HSE06//r2SCAN+rVV10 run on NH₂/NH-terminated a-Si₃N₄ with 3.4 HCl/nm² adsorbed (rearranged structure), removal of one surface atom as NH3(g), simulation cell with a 1.16 nm² cross-section parallel to the surface (remark: not checked against measurements; a rebuilt layer, which a real surface needn't reach; an upper bound; one patch of a glass that a learned potential made) finished: ΔE_removal at the most favorable site found, with any ligands drawn from the surface = 0.49 eV
PBEsol ΔSCF on HSE06 geometries run on nitrided GeO2 on Ge(001), mean line of the regular Ge atoms inside the Ge in a stack (remark: one small model of the interface) finished: difference of the Ge 2p binding energy from that of gaseous GeH4 (the solid's counted from the valence band maximum of Ge, and the gas's from the vacuum level) = -7.23 eV
r2SCAN with half a core hole run on InGaZnO₄ in the amorphous phase, O atom (of those within 4 Å) whose 1s level changes most at an O vacancy (charge 0) (remark: such values missed their lab check; a learned potential made the glass; some sites may ionize in a larger cell; some sites include a lasting rearrangement of the glass) finished: mean shift of the O K-edge absorption onset for the 3 sites coordinated by 2 In and 2 Zn, relative to the same atom in the defect-free structure = -0.19 eV, mean shift of the O K-edge absorption onset for the 3 sites coordinated by 3 In and 1 Ga, relative to the same atom in the defect-free structure = -0.55 eV, mean shift of the O K-edge absorption onset for the 4 sites coordinated by 1 In and 2 Ga, relative to the same atom in the defect-free structure = -0.84 eV, shift of the onset of the O K-edge absorption (relative to the same atom without the defect, mean over the 7 sites where it's bonded to 1 In, 1 Ga and 1 Zn) = -0.30 eV, shift of the onset of the O K-edge absorption (relative to the same atom without the defect, mean over the 5 sites where it's bonded to 1 In, 1 Ga and 2 Zn) = -0.19 eV, mean shift of the O K-edge absorption onset for the 4 sites coordinated by 1 In and 3 Zn, relative to the same atom in the defect-free structure = -0.25 eV
rev-vdW-DF2//r2SCAN+rVV10 run on bare Ru(0001) slab, HfCl4 adsorbed on a full inhibitor layer of methanesulfonic acid (bound by MeSO3H → CH3SO3* + ½ H2; 5.7 per nm²), cell footprint 1.57 nm² (remark: not checked against measurements) finished: E_ads of the molecule (negative = bound) = -1.42 eV
r2SCAN+rVV10 run on 5-atom Au cluster on clean Si(100), p(2×2) asymmetric-dimer reconstruction, lowest-energy structure found, unreacted with the surface (remark: this method missed its lab check) finished: E/atom above the bulk metal = -0.01 eV, Eb = (E_slab + n E_atom − E_cluster/slab)/n = 3.83 eV
r2SCAN+rVV10 run on substitutional F on one Se site with an adjacent Se vacancy on the opposite side of free-standing monolayer 2H-WSe₂ finished: preferred charge state when the Fermi level lies at the middle of the band gap = 0.00 e
r2SCAN+rVV10 on rescaled r2SCAN geometries run on Ti₂N (P4₂/mnm), Cᵢ center, C on the N site with the host atom pushed off it, p(CH₄) = p(H₂) = 1 bar, assuming no compound formation (remark: not checked against measurements; the lowest interstitial has a host atom off its site, which may take a high barrier to reach; in the undisturbed crystal it would dissolve less, bind to vacancies much more strongly and perhaps move faster; beyond the dilute limit, so only a formal value) finished: base-10 logarithm of the solid solubility of carbon at 100 °C in atoms per matrix atom = 2.5, base-10 logarithm of the solid solubility of carbon at 400 °C in atoms per matrix atom = 3.9, base-10 logarithm of the solid solubility of carbon at 800 °C in atoms per matrix atom = 4.9
RPBE run on AlN (P6₃mc), ordered Ga-for-Al substitution (1 per 2 Al sites), wurtzite, charge-neutral AlGaN₂ cell, space group P3m1, Ga occupying entire (0001) planes, (101̄0)[1̄21̄0] shear with all other stress components relaxed finished: true shear stress at a shear strain of 1.4% = 1.57 GPa, true shear stress at a shear strain of 3.5% = 3.88 GPa, true shear stress at a shear strain of 7% = 7.57 GPa, true shear stress at a shear strain of 10.5% = 10.9 GPa, true shear stress at a shear strain of 14% = 13.8 GPa, true shear stress at a shear strain of 17.5% = 16.1 GPa